Simulation summary

Formula  Case  Theory  Remark  Result
NO overlayer on Mo(110)  cell cross-section 1.12 nm^2  r2SCAN+rVV10//rev-vdW-DF2  -  mean adsorption energy per adsorbate (negative if bound) (14.3 per nm²) -2.65 eV; mean adsorption energy per adsorbate (negative if bound) (17.8 per nm²) -2.13 eV
adlayer of dmbd on Ru(0001)  1.59 nm² cell, dmbd: 2,3-dimethylbutadiene  optB88-vdW//rev-vdW-DF2  not checked against measurements  mean adsorption energy per adsorbate (negative if bound) (0.6 per nm²) -2.35 eV; mean adsorption energy per adsorbate (negative if bound) (1.3 per nm²) -2.26 eV; mean adsorption energy per adsorbate (negative if bound) (1.9 per nm²) -2.20 eV; mean adsorption energy per adsorbate (negative if bound) (2.5 per nm²) -2.07 eV